## Li$_{2}$B [R3m, no. 160]
r2SCAN+rVV10, for the best-conducting or the mean polarisation results
E$_{pl}$ of the lowest plasmon mode (best-conducting or average polarization): 5.98 eV

## YZrN$_{2}$ [P6$_{3}$/mmc, no. 194]
r2SCAN+rVV10, for the best-conducting or the mean polarisation results
remark: above a zero of ε1 at 1.25 eV that is too damped to count
E$_{pl}$ of the lowest plasmon mode (best-conducting or average polarization): 14.00 eV

## LiLa$_{2}$Ge$_{6}$ [Amm2, no. 38]
r2SCAN, for the best-conducting or the mean polarisation results
E$_{pl}$ of the lowest plasmon mode (best-conducting or average polarization): 14.81 eV

## Ca$_{4}$MgNi [F$\bar{4}$3m, no. 216]
r2SCAN, for the best-conducting or the mean polarisation results
E$_{pl}$ of the lowest plasmon mode (best-conducting or average polarization): 9.50 eV

## Ca$_{7}$ZrIrZn [Cmcm, no. 63], wavelength: 633, thickness: 10
r2SCAN, for the best-conducting or the mean polarisation results
remark: above a zero of ε1 at 3.21 eV that is too damped to count
E$_{pl}$ of the lowest plasmon mode (best-conducting or average polarization): 10.07 eV

## SrY$_{3}$Te$_{3}$I$_{2}$ [P3m1, no. 156]
r2SCAN+rVV10, for the best-conducting or the mean polarisation results
E$_{pl}$ of the lowest plasmon mode (best-conducting or average polarization): 1.86 eV

## Bi2GaI4 [P-421m]
r2SCAN, for the best-conducting or the mean polarisation results
remark: above a zero of ε1 at 0.66 eV that is too damped to count
E$_{pl}$ of the lowest plasmon mode (best-conducting or average polarization): 16.31 eV

## YSiS [P3m1, no. 156], wavelength: 633, thickness: 10
r2SCAN, for the best-conducting or the mean polarisation results
E$_{pl}$ of the lowest plasmon mode (best-conducting or average polarization): 1.98 eV